Relaxed structures from a DFT study of a Ge dangling bond (backed by two Si and one Ge) near the interface of SiO2 on relaxed Si0.5Ge0.5(001)

They can include metastable forms and reference structures, such as a clean host or a free molecule. Learned potentials proposed many of the starting structures, and made any amorphous part.

A reaction's end (FGe47H5O72Si89), relaxed in HSE06:
214
Lattice="11.1006 0 0 0 11.1006 0 0.0499 0.6202 30.3851" pbc="T T T"
O 10.451 5.539 0.156
O 10.955 0.363 0.353
O 5.376 9.185 0.424
Ge 6.651 1.157 0.531
Ge 1.693 7.32 0.503
O 3.546 10.96 0.465
Si 4.706 4.795 0.729
Si 0.965 1.476 0.8
Si 6.623 6.304 0.768
Si 9.936 10.273 0.828
Si 9.525 4.452 0.926
Si 5.857 8.308 1.725
Si 2.716 0.333 1.827
Ge 5.64 2.932 1.924
Si 2.86 5.744 1.902
Ge 0.118 8.568 1.944
Si 8.238 0.162 2.06
Ge 10.986 3.039 2.119
Si 8.204 5.653 2.344
Ge 4.24 7.193 3.242
Ge 4.132 1.599 3.298
Si 1.466 4.385 3.321
Si 6.986 9.743 3.311
Si 1.543 9.908 3.308
Ge 9.74 7.184 3.365
Ge 9.602 1.575 3.468
Si 6.942 4.167 3.559
Ge 5.538 11.185 4.646
Ge 0.045 0.129 4.702
Si 2.795 2.999 4.718
Ge 0.042 5.721 4.727
Ge 5.519 5.683 4.74
Si 2.867 8.544 4.706
Si 8.377 8.531 4.776
Si 8.334 2.924 4.934
Ge 1.441 1.568 6.099
Si 4.121 4.342 6.145
Ge 1.472 7.134 6.098
Ge 7.001 7.08 6.111
Si 4.169 9.889 6.124
Si 9.735 9.892 6.137
Ge 6.938 1.46 6.159
Si 9.742 4.354 6.162
Ge 0.049 2.976 7.519
Ge 5.554 2.958 7.506
Si 2.775 5.701 7.516
Si 8.354 5.691 7.523
Ge 0.047 8.53 7.514
Ge 5.592 8.528 7.491
Si 2.799 11.247 7.495
Si 8.356 11.212 7.529
Ge 9.718 1.55 8.89
Ge 4.142 1.555 8.908
Si 1.439 4.338 8.91
Si 6.995 4.315 8.892
Ge 4.161 7.112 8.875
Ge 9.708 7.111 8.902
Si 1.455 9.892 8.907
Si 6.995 9.871 8.905
Si 2.8 2.986 10.286
Si 8.368 2.962 10.27
Ge 5.569 5.689 10.261
Ge 11.109 5.674 10.287
Si 2.812 8.515 10.279
Si 8.332 8.519 10.28
Ge 0.04 11.25 10.299
Ge 5.591 11.251 10.285
Si 9.693 9.876 11.639
Ge 1.456 1.594 11.698
Ge 7.017 1.579 11.684
Si 4.158 4.343 11.662
Si 9.705 4.307 11.679
Ge 1.446 7.077 11.661
Ge 6.971 7.105 11.67
Si 4.179 9.878 11.652
Ge 5.611 3.048 13.047
Si 8.326 5.668 13.023
Ge 11.078 8.482 12.988
Si 2.853 11.257 13.021
Ge 0.036 3.007 13.113
Si 2.783 5.649 13.075
Ge 5.544 8.51 13.076
Si 8.378 11.242 13.052
Si 1.4 9.885 14.264
Ge 4.265 1.576 14.405
Ge 9.714 7.004 14.408
Si 7.033 9.848 14.405
Ge 9.707 1.579 14.47
Si 6.954 4.443 14.499
Ge 4.078 7.096 14.464
Si 1.46 4.329 14.559
Si 2.624 8.527 15.726
Si 8.324 3.032 15.806
Si 8.386 8.466 15.756
Ge 0.088 11.22 15.759
Ge 5.718 11.246 15.8
Si 2.835 2.866 15.866
Ge 5.535 5.84 15.936
Ge 0.057 5.746 15.964
Si 10.189 9.413 16.938
Ge 3.751 10.266 16.855
Si 2.017 0.86 16.953
Si 0.83 7.77 17.09
Si 7.139 1.552 17.157
Si 4.26 4.237 17.195
Ge 9.829 4.153 17.324
Si 6.967 7.309 17.256
H 10.823 3.076 17.785
O 8.364 0.908 18.065
O 7.677 6.201 18.198
O 3.325 5.014 18.345
O 6.359 8.429 18.301
H 3.939 9.898 18.321
Si 5.509 2.64 18.399
O 9.784 9.832 18.481
O 1.818 0.775 18.615
O 1.041 7.692 18.741
O 4.292 1.622 18.823
Si 8.814 5.454 19.065
Si 8.895 10.979 19.193
O 0.92 5.226 19.458
Si 2.864 1.567 19.559
Si 2.386 4.598 19.584
O 9.849 6.588 19.603
O 2.138 3.013 19.665
O 6.16 3.14 19.793
Si 0.344 6.697 19.812
Si 6.525 9.076 19.778
O 7.561 10.306 19.816
O 9.811 0.632 20.301
O 5.079 9.608 20.307
O 8.097 4.784 20.358
H 0.64 2.955 20.585
Si 6.669 4.219 20.863
O 5.554 5.386 20.936
O 7.035 7.967 20.856
O 3.123 1.039 21.042
O 2.99 4.999 21.009
O 3.873 7.423 21.098
F 11.04 2.962 21.203
O 0.688 7.094 21.33
Si 4.177 5.911 21.574
Si 4.295 8.915 21.552
Si 10.388 11.414 21.788
O 3.002 9.745 22.012
O 9.95 9.873 22.004
O 0.889 11.421 22.055
Si 2.482 11.268 22.236
O 6.819 3.463 22.269
Si 6.814 7.982 22.463
O 5.396 8.738 22.746
O 9.66 1.2 22.909
Si 0.508 6.858 22.916
O 6.82 6.482 23.038
O 4.146 5.797 23.181
O 7.977 8.74 23.23
O 11 5.414 23.283
Si 9.528 9.094 23.335
O 10.54 7.88 23.521
O 3.038 0.648 23.674
O 1.915 7.055 23.673
Si 6.482 3.06 23.793
O 5.096 2.253 23.903
O 9.781 3.421 24.243
Si 9.202 1.943 24.254
O 7.596 2.029 24.319
Si 3.174 6.33 24.364
Si 10.074 4.954 24.522
Si 7.116 5.919 24.529
Si 3.996 1.415 24.732
O 6.466 4.438 24.659
O 8.711 5.806 24.673
O 9.602 9.954 24.661
O 2.742 5.067 25.253
O 3.935 7.4 25.294
O 3.094 2.487 25.521
O 9.714 1.215 25.605
O 6.511 6.977 25.603
O 4.665 11.527 25.841
O 10.86 5.116 25.917
Si 10.118 10.787 25.895
O 0.625 10.642 26.034
Si 3.147 3.899 26.278
Si 5.173 7.575 26.321
O 5.234 9.133 26.763
O 4.579 4.172 26.967
Si 4.479 10.528 27.117
O 9.447 10.196 27.244
O 2.889 10.296 27.314
Si 1.415 10.906 27.423
O 2.122 3.859 27.497
Si 10.595 5.039 27.497
O 1.347 1.381 27.703
O 4.951 6.689 27.655
O 9.096 5.55 27.845
O 10.784 3.516 28.056
Si 5.143 5.147 28.119
O 0.562 6.036 28.207
Si 1.155 2.86 28.284
O 6.689 4.71 28.281
O 5.002 11.132 28.546
Si 10.145 9.679 28.603
O 0.604 10.154 28.603
O 10.201 8.087 28.782
Si 7.964 5.393 28.983
Si 0.165 7.032 29.42
O 4.402 4.999 29.55
H 7.426 2.294 29.68
O 7.437 6.788 29.663
O 1.558 2.839 29.84
O 9.326 10.314 29.834
O 8.576 4.441 30.16
Si 5.052 11.256 30.185
H 2.775 8.935 30.361

A reaction's end (FGe47H5O72Si89), relaxed in HSE06:
214
Lattice="11.1006 0 0 0 11.1006 0 0.0499 0.6202 30.3851" pbc="T T T"
O 10.441 5.547 0.151
O 10.952 0.354 0.354
O 5.377 9.181 0.425
Ge 6.652 1.152 0.531
Ge 1.692 7.317 0.501
O 3.546 10.956 0.465
Si 4.707 4.791 0.729
Si 0.963 1.468 0.795
Si 6.624 6.3 0.769
Si 9.933 10.265 0.831
Si 9.527 4.452 0.923
Si 5.859 8.303 1.725
Si 2.715 0.328 1.827
Ge 5.641 2.927 1.923
Si 2.861 5.741 1.9
Ge 0.118 8.562 1.946
Si 8.238 0.157 2.061
Ge 10.989 3.037 2.113
Si 8.204 5.647 2.345
Ge 4.242 7.187 3.241
Ge 4.134 1.593 3.297
Si 1.47 4.379 3.319
Si 6.988 9.737 3.313
Si 1.544 9.902 3.308
Ge 9.742 7.176 3.367
Ge 9.606 1.571 3.464
Si 6.944 4.16 3.559
Ge 5.541 11.178 4.646
Ge 0.047 0.124 4.7
Si 2.799 2.994 4.717
Ge 0.046 5.714 4.727
Ge 5.521 5.677 4.74
Si 2.87 8.538 4.705
Si 8.381 8.525 4.777
Si 8.338 2.917 4.933
Ge 1.445 1.561 6.097
Si 4.126 4.335 6.147
Ge 1.477 7.126 6.098
Ge 7.006 7.073 6.11
Si 4.173 9.881 6.123
Si 9.741 9.885 6.137
Ge 6.943 1.452 6.159
Si 9.747 4.345 6.161
Ge 0.055 2.967 7.517
Ge 5.561 2.95 7.507
Si 2.781 5.694 7.519
Si 8.36 5.683 7.52
Ge 0.053 8.522 7.515
Ge 5.597 8.521 7.491
Si 2.803 11.24 7.493
Si 8.362 11.205 7.53
Ge 4.147 1.546 8.905
Ge 9.728 1.541 8.891
Si 1.443 4.328 8.911
Si 7.005 4.307 8.892
Ge 4.17 7.104 8.877
Ge 9.714 7.1 8.901
Si 1.463 9.885 8.905
Si 7.001 9.863 8.905
Si 2.807 2.976 10.284
Si 8.381 2.956 10.271
Ge 5.58 5.68 10.262
Ge 11.114 5.662 10.288
Si 2.821 8.51 10.279
Si 8.339 8.507 10.279
Ge 0.05 11.24 10.301
Ge 5.596 11.242 10.283
Si 9.702 9.862 11.636
Ge 1.467 1.583 11.701
Ge 7.022 1.575 11.675
Si 4.166 4.334 11.657
Si 9.713 4.298 11.69
Ge 1.451 7.07 11.653
Ge 6.981 7.095 11.676
Si 4.19 9.869 11.655
Ge 5.622 3.043 13.043
Si 8.335 5.66 13.038
Ge 11.084 8.465 12.989
Si 2.868 11.249 13.026
Si 8.378 11.227 13.034
Ge 0.052 2.997 13.12
Si 2.796 5.649 13.062
Ge 5.554 8.499 13.082
Si 1.419 9.859 14.258
Ge 4.298 1.562 14.405
Ge 9.729 6.989 14.429
Si 7.052 9.834 14.402
Ge 9.711 1.54 14.459
Si 6.949 4.441 14.509
Ge 4.088 7.082 14.466
Si 1.504 4.327 14.557
Si 2.634 8.508 15.727
Si 8.311 3.007 15.797
Si 8.402 8.464 15.768
Ge 0.112 11.183 15.75
Ge 5.734 11.225 15.796
Si 2.89 2.856 15.866
H 0.065 3.001 15.861
Ge 0.084 5.737 15.993
Ge 5.531 5.839 15.964
H 0.274 2.632 16.481
Ge 3.771 10.243 16.848
Si 2.053 0.84 16.955
Si 10.201 9.411 16.957
Si 0.842 7.768 17.106
Si 7.118 1.553 17.155
Si 4.231 4.264 17.246
Si 6.935 7.365 17.268
Ge 9.694 4.249 17.38
O 8.33 0.912 18.077
F 10.604 3.013 18.265
O 3.247 5.064 18.334
O 7.603 6.29 18.28
O 6.345 8.518 18.288
H 3.958 9.87 18.311
Si 5.505 2.654 18.416
O 9.792 9.862 18.49
O 1.87 0.75 18.612
O 1.055 7.683 18.756
O 4.346 1.584 18.858
Si 8.751 5.561 19.139
Si 8.899 11.006 19.202
O 0.849 5.219 19.496
Si 2.892 1.568 19.562
O 2.225 3.015 19.631
Si 2.325 4.593 19.587
O 9.827 6.67 19.64
O 6.241 3.153 19.77
Si 0.332 6.713 19.831
Si 6.52 9.115 19.787
O 7.585 10.319 19.859
O 9.82 0.66 20.313
O 5.079 9.644 20.329
O 8.078 4.873 20.442
O 7.009 7.971 20.844
Si 6.653 4.235 20.877
O 5.497 5.358 20.924
O 2.919 5.044 21.01
O 3.143 1.039 21.052
O 3.875 7.44 21.092
O 0.682 7.13 21.345
Si 4.134 5.918 21.564
Si 4.292 8.928 21.56
Si 10.395 11.406 21.788
O 2.993 9.747 22.027
O 9.942 9.88 22.021
O 0.893 11.444 22.045
Si 2.488 11.277 22.235
O 6.799 3.462 22.273
Si 6.799 7.972 22.453
O 5.392 8.74 22.755
O 9.708 1.259 22.884
Si 0.505 6.88 22.927
O 6.798 6.469 23.025
O 4.126 5.803 23.174
O 7.976 8.711 23.22
O 10.987 5.431 23.27
Si 9.514 9.094 23.349
O 10.548 7.903 23.554
O 3.031 0.651 23.681
O 1.907 7.064 23.692
Si 6.483 3.055 23.797
O 5.101 2.247 23.917
Si 9.215 1.959 24.245
O 9.773 3.445 24.238
O 7.608 2.022 24.301
Si 3.168 6.33 24.367
Si 10.066 4.978 24.519
Si 7.107 5.92 24.52
Si 3.993 1.413 24.738
O 6.476 4.432 24.665
O 8.704 5.829 24.663
O 9.554 9.979 24.661
O 2.739 5.063 25.252
O 3.93 7.397 25.3
O 3.092 2.486 25.526
O 9.734 1.232 25.591
O 6.504 6.979 25.594
O 4.665 11.525 25.846
O 10.855 5.137 25.911
Si 10.108 10.796 25.892
O 0.614 10.625 26.024
Si 3.146 3.899 26.279
Si 5.17 7.574 26.322
O 5.23 9.13 26.765
O 4.58 4.173 26.965
Si 4.474 10.525 27.119
O 9.439 10.215 27.246
O 2.882 10.295 27.306
Si 1.407 10.903 27.41
O 2.123 3.859 27.499
Si 10.593 5.044 27.491
O 1.333 1.381 27.675
O 4.957 6.687 27.657
O 9.094 5.552 27.841
O 10.781 3.517 28.039
Si 5.145 5.144 28.12
O 0.561 6.035 28.207
Si 1.148 2.855 28.272
O 6.691 4.705 28.28
O 4.995 11.127 28.548
Si 10.141 9.684 28.599
O 0.599 10.161 28.597
O 10.203 8.091 28.766
Si 7.965 5.391 28.982
Si 0.162 7.036 29.416
O 4.404 4.995 29.549
H 7.428 2.288 29.68
O 7.438 6.784 29.663
O 1.549 2.823 29.827
O 9.323 10.307 29.837
O 8.58 4.437 30.156
Si 5.052 11.251 30.187
H 2.773 8.933 30.36
